Simulation summary

Q: What does PBEsol ΔSCF on r²SCAN geometries give for a Ti atom (bonded to 5 N at 2.06 to 2.15 Å and 1 O at 2.12 Å; bonded to the added O; 2.2 Å into the electrode from the electrode's outer plane) at O on N's site (in the electrode's outer plane) in a stack of TiN(001)/a-SiO2/TiN(001) MIM structure with 1.7 added oxygen atoms per nm² (remark: atoms' shifts narrowly missed their lab check; one small model of the interface)?
A: The core-level Ti 2p3/2 binding energy (from the Fermi level, calibrated to one measured line) is 455.71 eV, the core-level Ti 2p binding-energy shift (relative to the mean line inside the electrode without the defect) is 0.16 eV, the initial-state part of the Ti 2p shift (relative to the mean line inside the electrode without the defect) is 0.20 eV and the final-state (screening) part of the Ti 2p shift (relative to the mean line inside the electrode without the defect) is -0.04 eV.

Task: estimate the r²SCAN+rVV10 result for a 6-atom Sb cluster on bare β-Si3N4(0001) (lowest flat-lying form) (remark: the surface is metastable, as it has a lower form; the flat form isn't level).
Answer: shortest Sb-Sb distance within the cluster 2.95 Å, shortest distance to a surface N atom 2.05 Å, net Bader charge on the cluster 2.59 e, net Hirshfeld spin moment on the cluster 0.0 μB and adhesion energy against the free cluster frozen in this shape (positive if bound) 14.96 eV

Q: What does r²SCAN+rVV10//rev-vdW-DF2 give for CH2CHCH on Al/Rh-terminated RhAl(110) with 5.9 preadsorbed AlCl per nm² (lateral cell area: 1.01 nm²) (remark: the same calculation in rev-vdW-DF2 missed its lab check on clean surfaces; an adsorbed state may be short-lived)?
A: The formation energy (against CH4(g) and H2(g)) is 4.66 eV and the change in adsorption energy from the clean surface (positive if weaker) is 1.21 eV.

Q: What does hybrid DFT (HSE06) give for Ca on Al's site next to Ge on Al's site in wurtzite AlN (P63mc) (charge -1, spin 1/2, about C1 symmetry, nucleus: Al with 4 N at 1.81 to 1.92 Å, 3.28 Å from the atom with the most spin) (remark: this charge is never the stable one)?
A: The quadrupole coupling eQVzz/h of ²⁷Al is -4.88 MHz, the field-gradient asymmetry η is 0.75, the net spin on the atom (in its Voronoi cell) is 0.011 electrons, the net s spin on the atom (in its PAW sphere) is 0.002 electrons, the net p spin on the atom (in its PAW sphere) is 0.003 electrons and the net d spin on the atom (in its PAW sphere) is 0.002 electrons.

Task: estimate the DFT (r2SCAN) result for an In atom (bonded to 5 O; to 6 O without the defect; 3.36 Å from the defect) at an O vacancy (charge 0; the missing O was bonded to 1 In and 2 Ga; nearest metals Ga at 1.4 Å, Ga at 1.5 Å, In at 3.3 Å, In at 3.4 Å and Ga at 3.5 Å) in amorphous mixed oxide of indium, gallium and zinc in the atomic proportions 1:2:1 (remark: such values missed their lab check, which had only other elements; a learned potential made the glass; includes a lasting rearrangement of the glass).
Answer: quadrupole coupling C_Q of ¹¹⁵In -300 MHz and field-gradient asymmetry η 0.54

Task: estimate the PBEsol (partly with r²SCAN force constants) + T-matrix and Boltzmann transport result for interstitial F in α-Al2O3 (R-3c) (charge +1, no free-carrier scattering, 1e20 defects/cm³, 300 K, relaxation-time approximation) (remark: the same calculation in r2SCAN missed its lab check on dopants that give free carriers; the defect's scattering is probably a little low; may not be converged in the phonon mesh).
Answer: phonon frequency (below which 50% of the heat is carried) 4.4 THz and phonon mean free path (below which 50% of the heat is carried) 42 nm

Task: estimate the DFT (r2SCAN) result for Hf0.5Zr0.5O2 in the tetragonal P42/nmc phase with 6.25% magnesium and 12.5% tantalum substitution on the cation sublattice (unstressed, disorder represented by a single Hf13Zr13Ta4Mg2O64 quasirandom cell) (remark: not checked against measurements; the tetragonal cell is distorted, and is tetragonal only on average).
Answer: shortest edge of the pseudocubic cell 5.052 Å, middle edge of the pseudocubic cell 5.068 Å and longest edge of the pseudocubic cell 5.210 Å

Task: estimate the CCSD(T) with measured sublimation enthalpies result for the reaction Rh(EtCp)(chd)(g) + 17/2 H2(g) → Rh(s) + C6H6(g) + 7 CH4(g) (chd: 1,3-cyclohexadiene).
Answer: reaction enthalpy at 298 K -6.45 eV

Q: What does DD-PBE0 on r²SCAN geometries give for an added Co atom in a-Na2Si2O5 (q = +1, midgap Fermi level, mean over the most stable site in each supercell) (remark: not checked against measurements; a learned potential made the glass)?
A: The solution energy (against a free Co atom) is -2.70 eV.

Q: What does RPBE//rev-vdW-DF2 give for Mo(C6H6)2 adsorbed on the H-precovered (4.8 nm⁻²), Si-terminated (112) surface of tetragonal MoSi2 (lateral cell area: 1.65 nm²) (remark: the same calculation in rev-vdW-DF2 missed its lab check on clean surfaces)?
A: The adsorption energy (negative if bound) is -0.08 eV and the change in adsorption energy from the clean surface (positive if weaker) is -0.26 eV.

Task: estimate the DFT (r2SCAN) result for brittle cleavage parallel to the (11-20) crystallographic plane of titanium diboride (P6/mmm, No. 191) (AlB2 prototype, cleavage across a 1.51 Å interplanar gap, each surface terminated by both Ti and B).
Answer: traction (at a rigid opening of 1.05 Å) 49.4 GPa, traction (at a rigid opening of 1.4 Å) 22.2 GPa, traction (at a rigid opening of 1.9 Å) 10.5 GPa, traction (at a rigid opening of 2.6 Å) 4.32 GPa and traction (at a rigid opening of 3.6 Å) 1.03 GPa

Task: estimate the HSE06-D3(BJ)//r²SCAN+rVV10 with a ωB97M-V cluster correction result for the etch step (*O)3Si(CH3) + HCl(g) → (*O)3SiCl + CH4(g) (HCl replacing CH3) on α-cristobalite SiO2(101) slab terminated by 4.9 single Si–OH groups per nm² of surface (1.63 nm² slab model) (remark: not checked against measurements).
Answer: adsorption energy before reaction (negative if bound) -0.46 eV

Q: What does r²SCAN+rVV10 give for a surface Ti atom (bonded to 8 Si, and to C of the adsorbate; 0.1 Å below the adsorbate-free surface's top heavy atom) beside intact adsorbed CH2 on pristine (001) facet of C54-type TiSi2 (adsorption density 0.64 nm⁻²) (remark: the thin slab distorts; the surface is metastable, as it has a lower form)?
A: The shortest bond length Ti-Si is 2.52 Å, the longest bond length Ti-Si is 2.99 Å and the bond length Ti-C (to the adsorbate) is 2.55 Å.

Q: What does RPBE//rev-vdW-DF2 give for the reaction Ru(CO)5(g) + 2 Al(C2H5)3(g) → RuAl2(s) + 6 C2H4(g) + 5 CO(g) + 3 H2(g) (remark: this method missed its lab check, putting depositions too far uphill)?
A: The electronic reaction energy is 5.75 eV, the reaction free energy with each gas at 1 bar (200 °C) is -2.18 eV, the reaction free energy with each gas at 1 bar (300 °C) is -3.60 eV and the reaction free energy with each gas at 1 bar (400 °C) is -5.01 eV.

Q: What does r²SCAN+rVV10//rev-vdW-DF2 give for the reaction NiO(iPr-dad)* → Ni(iPr-dad)* + O* on Ni(111) (iPr-dad: 1,4-diisopropyl-1,4-diazabutadiene) (remark: the same calculation in rev-vdW-DF2 missed its lab check; its magnetic state may differ from rev-vdW-DF2's; the saddle has no imaginary mode on a rigid slab; the top lies below the separated reactants or products)?
A: The activation barrier from the adsorbed reactant is 0.36 eV.

Task: estimate the r²SCAN+rVV10 on r²SCAN geometries result for an extra W atom in phosphosilicate glass with one P to eight Si (charge 0 e, most stable site in each amorphous cell, cell-averaged) (remark: not checked against measurements; the glass is a bond-switching model).
Answer: solution energy (against bulk W) 2.71 eV and solution energy (against a free W atom) -5.65 eV

Q: What does hybrid DFT (HSE06) give for a Ru interstitial in orthorhombic perovskite lead(II) zirconate (Pbam, No. 55) (remark: a lower state may be missing; less sure for a partly filled d or f shell; the host's gap is unsure; this method missed its lab check)?
A: The transition level above valence band (+4/+3) is 1.21 eV, the transition level below conduction band (+4/+3) is 2.71 eV, the transition level above valence band (+3/+2) is 1.52 eV, the transition level below conduction band (+3/+2) is 2.41 eV, the transition level above valence band (+2/+1) is 2.09 eV and the transition level below conduction band (+2/+1) is 1.84 eV.

Q: What does DFT (r2SCAN) give for an In atom (bonded to 6 O at 2.11 to 2.25 Å) in amorphous mixed oxide of indium, gallium and zinc in the atomic proportions 3:2:1 (quenched structure 3, no defects) (remark: such values missed their lab check, which had only other elements; a learned potential made the glass)?
A: The quadrupole coupling C_Q of ¹¹⁵In is 208 MHz and the field-gradient asymmetry η is 0.83.

Q: What does PBEsol ΔSCF on r²SCAN+rVV10 geometries give for a C atom (in C6H18N3Ti; bonded to 3 H and N; one of 2 alike) of the adsorbed product of the step N-Ti(NEtMe)3* + NH3 → N-Ti(NH2)(NEtMe)2* + HNEtMe (earlier: Ti(NEtMe)4 binds at N-H and loses NEtMe as HNEtMe) on TiN(111), with a full layer of NH in the places of the next N (coverage 1.08 per nm²) (remark: its lab check passed, but had no case like this; an idealized termination; the product may have lower forms; the hole is probably overscreened in this small cell)?
A: The core-level C 1s binding energy (from the Fermi level, calibrated to one measured line) is 285.80 eV.

Task: estimate the HSE06 on r²SCAN+rVV10 geometries result for orthorhombic antipolar Hf0.75Zr0.25O2 (space group No. 61, Pbca) containing titanium on 6.25% of its cation sites (unstressed, disorder represented by a single Hf23Zr7Ti2O64 quasirandom cell) (remark: not checked against measurements).
Answer: energy relative to the polar Pca21 phase -8.6 meV per formula unit

Q: What does r²SCAN on r²SCAN+rVV10 geometries give for a surface Si atom (bonded to Cl and 2 Ge, and to O of the adsorbate; 2.0 Å below the adsorbate-free surface's top heavy atom) beside reacted RuO4 (split into O2Ru (on Ge and Si), O (on Ge and Si) and O (on Si)) on Si0.5Ge0.5(100)(2×1) surface with one chlorine atom bonded to each end of every dimer (adsorption density 0.82 nm⁻²) (remark: one random arrangement of the alloy; other products may be lower)?
A: The Bader charge of Si (ground state) is 1.90 e and the Bader charge of Si (with the core hole, counting its charge) is 1.22 e.

Q: What does hybrid DFT (HSE06) give for Si on Hf's site next to Sr on Hf's site in monoclinic HfO2 (P21/c) (in its lowest form at each charge) (remark: not checked against measurements)?
A: The relaxation volume (charge -2, Fermi level at the valence band top) is 13.2 Å³, the relaxation volume (charge -2, Fermi level at the conduction band bottom) is 13.1 Å³, the slope of the formation energy with tensile biaxial strain in the (001) plane (charge -2, Fermi level at the valence band top) is -227 meV/% and the slope of the formation energy with tensile strain under uniaxial stress along [100] (charge -2, Fermi level at the valence band top) is -214 meV/%.

Task: estimate the PBE0-D3(BJ) on r²SCAN+rVV10 geometries result for the reaction W-O + HF → W-F + H-O of one molecule with one W-O bond in non-crystalline WO3 (a single typical 1.93 Å bond between the attacked W (bound to 6 O) and the leaving O (bound to 2 W, bond angle 109°)) (remark: a learned potential made the glass; its cells are open ones, with large voids; the attacked bond doesn't fully break).
Answer: calculated gap of the cell at Γ (at the transition state) 4.49 eV and calculated gap of the cell at Γ (in the product) 4.54 eV

Task: estimate the rev-vdW-DF2//r²SCAN+rVV10 result for the ligand transfer O* + Hacnac → O-H* + acnac* (acnac = 4-iminopent-2-en-2-olate), which hands acnac to a top Y atom (originally bonded to 5 O) on pristine bixbyite Y2O3(111) surface (A = 1.94 nm² per surface cell) (remark: not checked against measurements; the ligand ends on another atom).
Answer: reaction energy (from the separated reactants to the product) -2.17 eV

Task: estimate the DFT (PBEsol) result for the band of the rock of PH2 bonded to Ge (one mode per cell) at the reacting site after the step PH3(g) → PH2* + H* (at the two atoms of one dimer (bare Ge and bare Ge)) on clean Ge(001)-2×1 (2.6 nm² cell) (remark: the product may have lower forms).
Answer: harmonic wavenumber 641 cm-1

Q: What does r²SCAN+rVV10//rev-vdW-DF2 give for the reaction CH3OH* → CH3* + OH* on Ru(0001) precovered with 1.9 chd per nm² (1.59 nm² cell, chd: 1,3-cyclohexadiene) (remark: the same calculation in rev-vdW-DF2 missed its lab check on clean surfaces' barriers; a structure isn't fully relaxed; the clean surface's cell may differ in width)?
A: The energy of the transition state less that on the clean surface, both relative to the gas is -0.20 eV.

Q: What does RPBE//rev-vdW-DF2 give for the overall reaction W(CO)6 (g) + 6CH3OH (g) → W (s) + 12HCHO (g) (remark: this method missed its lab check, putting depositions too far uphill)?
A: The electronic reaction energy is 8.80 eV, the reaction free energy with each gas at 1 bar (200 °C) is 4.49 eV, the reaction free energy with each gas at 1 bar (300 °C) is 3.79 eV and the reaction free energy with each gas at 1 bar (400 °C) is 3.09 eV.

Task: estimate the r²SCAN+rVV10 result for the reaction NH2* → NH* + H* (decomposition of an adsorbed fragment; the group's H moves to a surface C atom that is bonded to its site) at two bonded surface atoms (C-NH2 and bare C) on otherwise H-covered diamond(110) (1.07 nm² cell).
Answer: H-C distance at the transition state (a bond that the reaction forms) 1.38 Å, N-H distance at the transition state (a bond that the reaction breaks) 1.41 Å and lower bound on the transition state's imaginary frequency 2218 cm-1

Q: What does r²SCAN+rVV10//rev-vdW-DF2 give for the reaction Si3H8* → SiH3SiHSiH3* + H* on Ni-terminated δ-Ni2Si(100) (axes b < a < c) precovered with 13.4 Si per nm² (1.05 nm² cell) (remark: the same calculation in rev-vdW-DF2 missed its lab check on clean surfaces' barriers; the surface itself rearranges)?
A: The reverse activation barrier from the separately adsorbed products is 2.28 eV.

Q: What does r²SCAN+rVV10 give for La,H-codoped monoclinic HfO2 (P21/c) with La on 6.25% of cation sites and H on 3.12% of anion sites (unstressed, disorder represented by a single Hf30La2O62H2 quasirandom cell)?
A: The mean Born effective charge of La is 4.18 e, the mean Born effective charge of Hf is 5.12 e, the mean Born effective charge of O is -2.58 e and the mean Born effective charge of H is -0.93 e.

Task: estimate the one-shot HSE06 on r²SCAN+rVV10 orbitals and geometries result for a free-standing (101) slab of tetragonal (P42/nmc) ZrO2 with 6 cation layers (unpassivated, 1 substitutional La on Zr and 1 F on O per 45 Å² cell in cation layer 2 from the surface, orientation indexed to a = 3.6 Å, b = 3.6 Å, c = 5.2 Å) (remark: not checked against measurements).
Answer: solution energy (taking up hexagonal La2O3 and HF and giving off monoclinic ZrO2 and H2O) -1.185 eV per La

Task: estimate the harmonic transition-state theory on RPBE//rev-vdW-DF2 result for the reaction Ni(CH3N(CH3)CH2C(CH3)O)* → Ni* + CH3N(CH3)CH2C(CH3)O* on Ni/Si-terminated NiSi(010) (axes b < a < c) (remark: the barrier may be too low, as DFT didn't follow the whole path).
Answer: log10 of the forward rate constant in s⁻¹ (200 °C) 6.3, log10 of the forward rate constant in s⁻¹ (300 °C) 7.4, log10 of the forward rate constant in s⁻¹ (400 °C) 8.2 and log10 of the backward rate constant in s⁻¹ (300 °C, per site at unit coverages) 6.2